near-interface oxygen vacancy in a-Al2O3/a-SiO2, 0.5 Å into the amorphous SiO2 from interface 1 by TASK (remark: one site in one model; one charge is only metastable; the defect moves or rebonds away from this site; the same calculation in HSE06 missed its lab check) -> Fermi level above the amorphous Al2O3 VBM at which charge states 0 and -1 have equal formation energy 6.16 eV